- tetragonal SrAgCl (P4/nmm, No. 129): vdW-DF3-opt2 net magnetization 0.00 μB per atom